Within r2SCAN+U, calcium nickel oxide (Ca3Ni2O7) (Cmc21) is found to have an elastic modulus c11 of 253 GPa, an elastic modulus c12 of 120 GPa, an elastic modulus c13 of 86.8 GPa, an elastic modulus c22 of 166 GPa, an elastic modulus c23 of 84.6 GPa and an elastic modulus c33 of 171 GPa.

Within r2SCAN, Pd5Ag2Bi intermetallic (I4/mmm) is found to have an elastic modulus c11 of 179 GPa, an elastic modulus c12 of 116 GPa, an elastic modulus c13 of 129 GPa, an elastic modulus c33 of 166 GPa, an elastic modulus c44 of 56.9 GPa and an elastic modulus c66 of 40.7 GPa.

K3AlO3 (C2/m) was studied in r2SCAN, where its elastic modulus c11 equals 94.3 GPa, its elastic modulus c12 equals 20.7 GPa, its elastic modulus c13 equals 53.9 GPa, its elastic modulus c22 equals 68.2 GPa, its elastic modulus c23 equals 24.5 GPa and its elastic modulus c33 equals 65.7 GPa.

CaNi5P2 (Immm) was studied in r2SCAN, where its elastic modulus c44 equals 44.1 GPa, its elastic modulus c55 equals 89.7 GPa and its elastic modulus c66 equals 80.9 GPa.

strontium ruthenium oxide (Sr2Ru3O10) (P-1) was studied in r2SCAN, where its elastic modulus c45 equals -0.1 GPa, its elastic modulus c46 equals 0.6 GPa and its elastic modulus c56 equals 25.2 GPa.

Rb2TeBr2Cl4 (I4/m) was studied in r2SCAN+rVV10, where its elastic modulus c16 equals -0.5 GPa.

barium silver zirconium sulfide (BaAg2ZrS4) (I222) was studied in r2SCAN+rVV10, where its elastic modulus c11 equals 82.4 GPa, its elastic modulus c12 equals 37.5 GPa, its elastic modulus c13 equals 30.9 GPa, its elastic modulus c22 equals 57.6 GPa, its elastic modulus c23 equals 25.5 GPa and its elastic modulus c33 equals 61.7 GPa.

Within r2SCAN, Ti2Pd3Pt (Cmmm) is found to have an elastic modulus c44 of 84.2 GPa, an elastic modulus c55 of 109 GPa and an elastic modulus c66 of 109 GPa.

SrSn2Br6·5H2O (C2/c) was studied in r2SCAN+rVV10, where its elastic modulus c11 equals 33.9 GPa, its elastic modulus c12 equals 13.3 GPa, its elastic modulus c13 equals 8.8 GPa, its elastic modulus c22 equals 33.7 GPa, its elastic modulus c23 equals 10.6 GPa and its elastic modulus c33 equals 35.9 GPa.

Co2Ni3 (R-3m) was studied in r2SCAN, where its elastic modulus c11 equals 416 GPa, its elastic modulus c12 equals 155 GPa, its elastic modulus c13 equals 111 GPa, its elastic modulus c33 equals 420 GPa, its elastic modulus c44 equals 78.6 GPa and its elastic modulus c14 equals -40.5 GPa.

Within r2SCAN, Mg2ZrPd3 intermetallic (P-3m1) is found to have an elastic modulus c11 of 173 GPa, an elastic modulus c12 of 96.4 GPa, an elastic modulus c13 of 80.0 GPa, an elastic modulus c33 of 196 GPa, an elastic modulus c44 of 23.9 GPa and an elastic modulus c14 of 13.3 GPa.

C8H8ClN3S (P-1) was studied in r2SCAN+rVV10, where its elastic modulus c11 equals 30.2 GPa, its elastic modulus c12 equals 9.3 GPa, its elastic modulus c13 equals 21.8 GPa, its elastic modulus c22 equals 19.2 GPa, its elastic modulus c23 equals 6.4 GPa and its elastic modulus c33 equals 33.1 GPa.

LaIr3Al2 intermetallic (P6/mmm) was studied in r2SCAN, where its elastic modulus c11 equals 301 GPa, its elastic modulus c12 equals 88.4 GPa, its elastic modulus c13 equals 133 GPa, its elastic modulus c33 equals 293 GPa and its elastic modulus c44 equals 85.0 GPa.

Within r2SCAN, Ti4IrPd (P4/mmm) is found to have an elastic modulus c11 of 279 GPa, an elastic modulus c12 of 114 GPa, an elastic modulus c13 of 142 GPa, an elastic modulus c33 of 192 GPa, an elastic modulus c44 of 106 GPa and an elastic modulus c66 of 87.8 GPa.

Within r2SCAN+rVV10, Ba4S3 (R-3m) is found to have an elastic modulus c11 of 51.5 GPa, an elastic modulus c12 of 21.6 GPa, an elastic modulus c13 of 18.8 GPa, an elastic modulus c33 of 51.3 GPa, an elastic modulus c44 of 6.2 GPa and an elastic modulus c14 of 1.8 GPa.

CoTa2S6 (C2/m) was studied in r2SCAN+rVV10, where its elastic modulus c11 equals 39.6 GPa, its elastic modulus c12 equals 11.1 GPa, its elastic modulus c13 equals 19.1 GPa, its elastic modulus c22 equals 214 GPa, its elastic modulus c23 equals 29.8 GPa and its elastic modulus c33 equals 183 GPa.